Simulation summary

compound & symmetry & method & remark & net magnetic moment μ [μ_B/atom] \\
\hline
cesium iron chloride Cs$_3$Fe$_2$Cl$_9$ & P$\bar{3}$m1 & r²SCAN+rVV10 & - & 0.00 \\
sodium manganese oxide NaMn$_4$O$_8$ & C2/m & r²SCAN+U+rVV10 & the magnetic order is undecided & 0.38 \\
potassium platinum oxide KPtO$_2$ & P2/m & r²SCAN+rVV10 & - & 0.00 \\
Hf6IrPt2 & I4/mmm & r2SCAN meta-GGA & - & 0.00 \\